First-principles data

compound & symmetry & method & result \\
\hline
ScRh5Ga4 & P4/mmm & DFT (r2SCAN) & electrons per atom (filled shells, Ga 4p) 2.1; band centre from the Fermi level (filled shells, Ga 4p) -4.73 eV \\
Ba2Ca3Al3Ge4 & P-62m & DFT (r2SCAN) & interband ε2 (0.5 eV) 12; interband ε2 (0.75 eV) 2.6; interband ε2 (1 eV) 4.6; interband ε2 (1.25 eV) 7.5; interband ε2 (1.5 eV) 12; interband ε2 (2 eV) 10 \\
Fr4ZnAs2 & R-3m & r2SCAN with spin–orbit coupling & valence spin splitting 0.00 meV; valence spin splitting coefficient α 0.00 eV Å; conduction spin splitting 0.00 meV; conduction spin splitting coefficient α 0.00 eV Å \\
Sr4IrZn & C2/c & DFT (r2SCAN) & volume 35.1 Å³ per atom \\
Pd2Se3 & C2/m & DFT (r2SCAN) & resistivity times mean free path along worst axis 36.8 ×10⁻¹⁶ Ω m² \\
YSc4S4 & C2/m & DFT (r2SCAN) & reflectance (450 nm) 50 %; reflectance (550 nm) 62 %; reflectance (633 nm) 68 %; reflectance (650 nm) 69 % \\
KHgAuSe2 & P2/c & r2SCAN+rVV10 & calculated band gap 1.47 eV \\
La2Ag2In & Cmmm & DFT (r2SCAN) & wavelength (dip in reflectance) 740 nm; reflectance (dip in reflectance) 54 % \\
Pd7ZnSb2 & I4/mmm & DFT (r2SCAN) & volume 17.3 Å³ per atom \\
Ti5WAl4 & P4/mmm & DFT (r2SCAN) & states at the Fermi level per eV per atom of its element (Ti 3d) 0.78; states at the Fermi level per eV per atom of its element (W 5d) 0.42; states at the Fermi level per eV per atom of its element (Al 3p) 0.15 \\
LaMg5Ag2 & Immm & DFT (r2SCAN) & permittivity at 633 nm (ε1) -15; permittivity at 633 nm (ε2) 12 \\
V4Co2N & Fd-3m & DFT (r2SCAN) & log moment slope with log volume 2.37; hydrostatic bulk modulus 239 GPa \\